PBEsol ΔSCF on HSE06 geometries run on HfO₂ on Si(001) with an interfacial SiO₂ layer, O atom (bonded to 3 Hf at 2.04 to 2.18 Å; 2.2 Å from the defect's centre; 2.9 Å into the amorphous HfO2 from the SiO2/HfO2 interface nearest the channel's upper face) at an O vacancy (charge +2; 1.1 Å into the amorphous HfO2 from the SiO2/HfO2 interface nearest the channel's upper face) in a stack (remark: atoms' shifts narrowly missed their lab check; one small model of the interface; includes a wider rearrangement of the stack; a final state kept from drawing electrons into an empty level; without the defect, a final state kept from drawing electrons into an empty level) finished: core-level O 1s binding-energy shift (relative to the same atom without the defect) = 0.67 eV, initial-state part of the O 1s shift (relative to the same atom without the defect) = 0.65 eV, final-state (screening) part of the O 1s shift (relative to the same atom without the defect) = 0.02 eV
r2SCAN ΔSCF run on amorphous GaZnO_x (Ga/Zn = 1/1), O atom (neighbours Ga at 1.83 Å (which has 4 O), Zn at 1.94 Å (4 O), Zn at 1.99 Å (4 O)), defect-free quenched configuration #7 (remark: not checked against measurements; a learned potential made the glass) finished: core-level O 1s binding-energy shift (relative to its element's mean in the defect-free film) = -0.31 eV
r2SCAN ΔSCF run on W(110)/a-SiO₂/W(110) (+1.8 O/nm²), O atom (bonded to 1 Si at 1.64 Å and 2 W at 2.05 to 2.24 Å; 2.1 Å from the defect's centre; 1.3 Å outside the electrode's outer plane) at a W vacancy (in the electrode's outer plane) in a stack (remark: atoms' shifts narrowly missed their lab check; one small model of the interface; the stack has a lower, rebuilt form) finished: core-level O 1s binding-energy shift (relative to the same atom without the defect) = -0.45 eV
PBEsol ΔSCF on HSE06 geometries run on layer of (001)-oriented m-HfO₂ with an amorphous SiO₂ underlayer, O atom (bonded to 1 Si at 1.57 Å and 1 Hf at 1.96 Å with an angle of 158°; 4.3 Å from the defect's centre; 0.8 Å into the amorphous SiO2 from the interface) at interstitial H (charge -1; 0.5 Å into the amorphous SiO2 from the interface) in a stack (remark: atoms' shifts narrowly missed their lab check; one small model of the interface) finished: core-level O 1s binding-energy shift (relative to the same atom without the defect) = -0.24 eV, initial-state part of the O 1s shift (relative to the same atom without the defect) = -0.25 eV, final-state (screening) part of the O 1s shift (relative to the same atom without the defect) = 0.01 eV
r2SCAN ΔSCF run on amorphous mixed oxide of indium, gallium and zinc in the atomic proportions 2:1:2, O atom (of a hydroxyl; neighbours In at 2.06 Å (which has 6 O), In at 2.12 Å (6 O); H at 0.999 Å; 1.0 Å from the defect) at interstitial H (charge -1; as a hydroxyl; nearest metals Zn at 2.6 Å, In at 2.6 Å, In at 2.9 Å, In at 2.9 Å and In at 3.0 Å) (remark: a learned potential made the glass; it may ionize in a larger cell; metals trap two of the electrons, and in HSE06 such forms are almost never as stable as charge +1; without the cell's charged background, about 0.2 eV higher per unit of positive charge) finished: core-level O 1s binding-energy shift (relative to its element's mean in the defect-free film) = 0.12 eV
r2SCAN ΔSCF run on amorphous In-Ga-Zn oxide (In:Ga:Zn = 2:1:1), O atom (neighbours In at 2.08 Å (which has 5 O), In at 2.10 Å (4 O), In at 2.27 Å (4 O), In at 2.30 Å (5 O); 2.69 Å from the defect) at an O vacancy (charge 0; the missing O was bonded to 3 In and 1 Zn; nearest metals Zn at 1.5 Å, In at 2.1 Å, In at 2.1 Å, In at 2.6 Å and In at 3.5 Å) (remark: not checked against measurements; a learned potential made the glass; it may ionize in a larger cell) finished: core-level O 1s binding-energy shift (relative to its element's mean in the defect-free film) = 0.35 eV
r2SCAN ΔSCF run on amorphous In-Ga-Zn oxide (In:Ga:Zn = 1:4:1), O atom (of a hydroxyl; neighbours Ga at 2.00 Å (which has 5 O), Zn at 2.00 Å (4 O), Zn at 2.12 Å (4 O); H at 0.981 Å; 0.98 Å from the defect) at interstitial H (charge -1; as a hydroxyl; nearest metals Zn at 2.4 Å, Ga at 2.5 Å, Zn at 2.6 Å, Ga at 2.6 Å and In at 3.1 Å) (remark: a learned potential made the glass; metals trap two of the electrons, and in HSE06 such forms are almost never as stable as charge +1; includes a lasting rearrangement of the glass; without the cell's charged background, about 0.2 eV higher per unit of positive charge) finished: core-level O 1s binding-energy shift (relative to its element's mean in the defect-free film) = 1.10 eV
r2SCAN ΔSCF run on amorphous mixed oxide of indium, gallium and zinc in the atomic proportions 4:1:1, O atom (neighbours In at 2.04 Å (which has 4 O), In at 2.07 Å (5 O), In at 2.15 Å (5 O); 2.82 Å from the defect) at interstitial H (charge -1; as H on metal; nearest metals Zn at 1.7 Å, In at 1.8 Å, Ga at 2.8 Å, In at 3.3 Å and In at 3.4 Å) (remark: not checked against measurements; a learned potential made the glass; usually not the lowest form at this charge; without the cell's charged background, about 0.2 eV higher per unit of positive charge) finished: core-level O 1s binding-energy shift (relative to its element's mean in the defect-free film) = -0.10 eV